- MoSTe, sheet, +2% uniaxial strain along a shortest lattice vector: PBEsol+D3(BJ) (remark: doubtful) conduction band minimum below the vacuum level 4.78 eV
- ZrNBr, atomically thin sheet, -1% biaxial strain in its plane: LDA conduction band minimum below the vacuum level 4.94 eV